| Formula | Space group | Case | Theory | Bader charge of the Ba atom (defect charge +3) [e] | Bader charge of the Ba atom (defect charge +1) [e] | Bader charge of the Ba atom (defect charge 0) [e] | Bader charge of the Ba atom (defect charge -2) [e] |
|---|---|---|---|---|---|---|---|
| ZrSiO4 | I41/amd | Ba on Si's site | DFT (r2SCAN) | 1.58 | 1.56 | 1.52 | 1.47 |